Ta4TeSe7 (P3m1) was studied in r2SCAN+D3(BJ), where its density of states within about 0.4 eV of the Fermi level equals 0.486 states/eV per atom and its highest zone-centre vibration of the computed cell equals 262.1 cm⁻¹.